First-principles data

compound; symmetry; case; theory; formation energy with respect to competing phases (PBEsol) [meV per atom]
orthorhombic strontium azide (Sr(N₃)₂); Fddd; compare: mixture; PBEsol against the same mixture; 9
monoclinic Ag₃Mg₈Al₃S₁₄; P2₁; compare: mixture; PBEsol against the same mixture; 47
tetragonal TiVC₂; I4₁/amd; compare: mixture; PBEsol against the same mixture; 33
orthorhombic NdSmO₃; Cmc2₁; compare: mixture; PBEsol against the same mixture; 26
Ba3MoO6; P21/c; compare: mixture; PBEsol against the same mixture; 17
orthorhombic rubidium tetraselenotungstate (Rb₂WSe₄); Pnma; compare: mixture; PBEsol against the same mixture; -3
triclinic Y₂Th₅O₁₃; P1; compare: mixture; PBEsol against the same mixture; 61
Ba3SrCuO5; Cmcm; compare: mixture; PBEsol against the same mixture; 47
trigonal La₂H₃Se; P3̄m1; compare: mixture; PBEsol against the same mixture; 35
hexagonal FeNiSi; P6₃/mmc; compare: mixture; PBEsol against the same mixture; 62
PbBe(OH)4; P21; compare: mixture; PBEsol against the same mixture; 46
orthorhombic Li₂PtS₂; Immm; compare: mixture; PBEsol against the same mixture; 109